DFT results

RPBE run on Cu diffusion along the coincidence interface of Ru(0001) with N-terminated wurtzite AlN(000-1), 4:3 lattice match, 30° rotation, strains of 0.5% and 0.5% in AlN (remark: the same calculation in r2SCAN missed its lab check; an idealized interface) finished: energy difference between substitutional Cu and the most stable state of Cu there = 0.00 eV, energy difference between the substitutional Cu–vacancy pair on Ru sites and the most stable state of Cu there = 0.64 eV